Calculated properties

With RPBE//r2SCAN+rVV10, we obtain for the reaction Hf(NMe2)4 → C8H23HfN4* + H* (by C-H scission; Hf(NMe2)4 = tetrakis(dimethylamido)hafnium) on clean Ru(101̄0) (cell footprint 0.92 nm²) (remark: r2SCAN+rVV10 missed its lab check on barriers; crowded by its periodic images; its electronic state is in doubt; r2SCAN+rVV10's magnetism here may be an artefact) a barrier height measured from the adsorbed state of 0.33 eV and an energy of the transition state with respect to the separated reactants of -0.34 eV.

With transition-state theory on optB88-vdW//r2SCAN+rVV10, we obtain for the reaction Mo(PhEt)2 → MoC8H10(H)* + C8H10* (addition of the surface's O-H to its PhEt ligand and its Mo, with what it took from the surface in brackets, in which further bonds part too; Mo(PhEt)2 = bis(ethylbenzene)molybdenum) on TiN(111) ending in a complete oxygen layer at the would-be nitrogen sites, with every third O atom bonded to H (A = 1.62 nm², P = 10 Pa) (remark: r2SCAN+rVV10 missed its lab check on sticking probabilities; other bonds change too) a log10 of the net rate per site in s⁻¹ at 150 °C, ignoring competing reactions of -8.6, a log10 of the net rate per site in s⁻¹ at 250 °C, ignoring competing reactions of -5.5, a log10 of the net rate per site in s⁻¹ at 350 °C, ignoring competing reactions of -4.8 and a log10 of the net rate per site in s⁻¹ at 450 °C, ignoring competing reactions of -4.2.

Calculations on MoCl5 adsorbed on aminated m-HfO₂(001) (3.8 μ-NH₂ and 3.8 μ-OH per nm²) (cell footprint 1.06 nm²) with r2SCAN+rVV10 (remark: the adsorbed molecule has a nearly broken bond; the slab has a lower form) yield a change in surface dipole moment per simulation cell upon adsorption (positive when its positive end faces outward) of -0.86 e Å, a shift in the adsorption energy due to zero-point vibrations of 0.05 eV and a ΔS_ads (harmonic, 250 °C, 1 bar) of -205 J/(mol K).

With rev-vdW-DF2//r2SCAN+rVV10, we obtain for the reaction Ru(PhEt)(Et-chd) → Ru(PhEt)* + Et-chd* (Ru(PhEt)(Et-chd) = (1-ethyl-1,4-cyclohexadiene)(ethylbenzene)ruthenium) at a full inhibitor layer of pyridine (bound by pyridine → C5H4N* + ½ H2; 4.7 per nm²), less one molecule per cell, on bare Cu(111) (1.48 nm² cell) (remark: not checked against measurements; the inhibitors move aside, over an unknown barrier) a ΔE, separated reactants → adsorbed products of 0.33 eV.

With HSE06-D3(BJ)//r2SCAN+rVV10, we obtain for the reaction Ru(EtCp)* + H2 → RuH(EtCp)* + H* (with that H on an atom that held the fragment) on amorphous TiO2 with 4.1 OH per nm², carrying the product of O-H* + Ru(EtCp)(NC4H4) → O-Ru(EtCp)* + pyrrole (1.46 nm² cell) (remark: not checked against measurements; one patch of a glass that a learned potential made) a barrier height measured from the adsorbed state of 1.49 eV and an energy of the transition state with respect to the separated reactants of 1.20 eV.

Calculations on the reaction Si2Cl6 → Si2Cl5* + Cl* at a full inhibitor layer of butanethiol (bound by BuSH → C4H9S* + ½ H2; 6.1 per nm²) on clean W(110) (cell footprint 1.48 nm²) with rev-vdW-DF2//r2SCAN+rVV10 (remark: not checked against measurements; from a constrained structure, not a true saddle; the inhibitors move aside, over an unknown barrier) yield an energy of the transition state with respect to the separated reactants of 6.69 eV, a barrier height measured from the adsorbed state of 7.00 eV and a transition-state energy difference between the inhibited and uninhibited surfaces (inhibited − uninhibited, each at its best site) of 7.23 eV.

With r2SCAN+rVV10, we obtain for the reaction O-H* + Ir(MeCp)(chd) → O-Ir(chd)* + MeCpH (Ir(MeCp)(chd) = (1,3-cyclohexadiene)(methylcyclopentadienyl)iridium) at a full inhibitor layer of (dimethylamino)trimethylsilane (bound by SiMe3(NMe2) + H* → SiC3H9* + C2H7N; 0.7 per nm²) on methylated amorphous SiO2 (a model of SiOCH), with 2.8 Si-CH3 and 1.4 OH per nm² (1.45 nm² cell) (remark: not checked against measurements; one patch of a glass that a learned potential made; the slab may have a lower form) an energy of the transition state with respect to the separated reactants of 1.20 eV, a barrier height measured from the adsorbed state of 1.87 eV, a transition-state energy difference between the inhibited and uninhibited surfaces (inhibited − uninhibited, each at its best site) of 0.44 eV, a ΔE, separated reactants → adsorbed products of 0.51 eV and a ΔE, separated reactants → separated products of 1.76 eV.

With transition-state theory on optB88-vdW//r2SCAN+rVV10, we obtain for the reaction MoCl5 → MoCl4* + Cl* at a full inhibitor layer of (dimethylamino)trimethylsilane (bound by SiMe3(NMe2) → SiC3H9* + C2H6N*; 1.1 per nm²) on Mo(110)-(2×1)-O (0.5 ML, threefold hollow sites) (A = 1.82 nm², P = 10 Pa) (remark: not checked against measurements; an upper limit; other bonds change too; the inhibitors move aside, over an unknown barrier; with estimated vibrations) a log10 of the net rate per site in s⁻¹ at 250 °C, ignoring competing reactions of 4.1, a log10 of the net rate per site in s⁻¹ at 400 °C, ignoring competing reactions of 4.1 and a log10 of the net rate per site in s⁻¹ at 550 °C, ignoring competing reactions of 3.3.

Calculations on MoCl5 adsorbed on a full inhibitor layer of pinacolborane (bound by HBpin + H* → BC6H12O2* + H2; 2.7 per nm²) on OH-terminated amorphous Al₂O₃ (7.2 OH nm⁻²) (cell footprint 1.11 nm²) with r2SCAN+rVV10 (remark: not checked against measurements; one patch of a glass that a learned potential made; the slab has a lower form) yield a molecular adsorption energy (negative if bound) of -0.67 eV.